{"formula": "Ta2AlC", "sg": "P63/mmc", "case": "Au migration by the interstitial mechanism", "xc": "DFT (r2SCAN)", "magnetic moment of Au in the lowest-energy state [μB]": 0, "relaxation volume in the lowest-energy state [Å3]": 16.0, "shortest Au–Al interatomic distance in the most stable configuration [Å]": 2.31, "shortest Au–Ta interatomic distance in the most stable configuration [Å]": 2.85}